Simulation summary

1. isolated slab of 6 cation layers cleaved from bulk brookite TiO2 parallel to (001), indexing cell 9.2 Å × 5.4 Å × 5.1 Å, HF uptake of 2 per 50 Å² per side: r2SCAN+rVV10 (remark: not checked against measurements) layer-averaged bond length for cation layer 1 (layer 1 outermost, both faces averaged) 1.893 Å, layer-averaged bond length for cation layer 2 (layer 1 outermost, both faces averaged) 1.940 Å, layer-averaged bond length for cation layer 3 (layer 1 outermost, both faces averaged) 1.943 Å